Computed values

| compound | case | method | remark | result |
|---|---|---|---|---|
| hydroxylated monoclinic ZrO2(-111), with 4.5 bridging OH per nm² | MoCl5 adsorbed on a full inhibitor layer of butylphosphonic acid (bound by BuPO3H2 + OH* → PC4H10O3* + H2O; 4.5 per nm²), 1.33 nm² cell | r2SCAN+rVV10 | the reference layer relaxed to a lower form | Q_Bader(adsorbate) -0.01 e |
| the reaction CH2C* → CHC* + H* on Si/Ti-terminated C54-TiSi2(131) (axes a < b < c) | - | r2SCAN+rVV10//rev-vdW-DF2 | the same calculation in rev-vdW-DF2 missed its lab check | forward activation barrier from the adsorbed reactant 1.12 eV |